Computed values

DFT-r2SCAN run on Sc2GaAl [Pmma, #51] finished: mean Bader atomic volume of scandium = 12.5 Å³, mean Bader atomic volume of gallium = 25.5 Å³, mean Bader atomic volume of aluminum = 25.2 Å³
DFT-r2SCAN run on Zr2Mo [Fd-3m, #227] finished: mean Bader atomic volume of zirconium = 18.2 Å³, mean Bader atomic volume of molybdenum = 25.3 Å³
DFT-r2SCAN run on AuIn6Sn2 [P-62m, #189] finished: mean Bader atomic volume of gold = 25.9 Å³, mean Bader atomic volume of indium = 24.7 Å³, mean Bader atomic volume of tin = 29.2 Å³
DFT-r2SCAN run on Sr2LaCu9 [R-3m, #166] finished: mean Bader atomic volume of strontium = 17.9 Å³, mean Bader atomic volume of lanthanum = 21.6 Å³, mean Bader atomic volume of copper = 16.6 Å³
DFT-r2SCAN run on YPdIn [Pnma, #62] finished: mean Bader atomic volume of yttrium = 16.4 Å³, mean Bader atomic volume of palladium = 26.0 Å³, mean Bader atomic volume of indium = 23.3 Å³
r2SCAN+rVV10 run on CsPdH [Cmcm, #63] finished: mean Bader atomic volume of cesium = 38.8 Å³, mean Bader atomic volume of palladium = 29.2 Å³, mean Bader atomic volume of hydrogen = 8.3 Å³
DFT-r2SCAN run on RuIr3Cu2B3 [Amm2] finished: mean Bader atomic volume of ruthenium = 13.0 Å³, mean Bader atomic volume of iridium = 15.6 Å³, mean Bader atomic volume of copper = 10.9 Å³, mean Bader atomic volume of boron = 6.3 Å³
DFT-r2SCAN run on Ti2C [P-3m1, #164] finished: mean Bader atomic volume of titanium = 13.2 Å³, mean Bader atomic volume of carbon = 13.4 Å³